Calculated properties

compound  case  functional  remark  base-10 logarithm of the unimolecular rate constant from the adsorbed state in s⁻¹ at 400 °C
amorphous Al2O3 with 7.2 OH per nm²  reaction [C6H4N3]* + MoO2Cl2 → Cl* + [C6H4N3]MoO2Cl at a full inhibitor layer of benzotriazole (bound by benzotriazole + OH* → C6H4N3* + H2O; 3.6 per nm²), 1.11 nm² cell, gas at 10 Pa  transition-state theory on ωB97M-V//r2SCAN+rVV10  not checked against measurements; from a constrained structure, not a true saddle; one patch of a glass that a learned potential made; the slab has a lower form; the top may be a constrained point on the way into the layer; with estimated vibrations  -1.9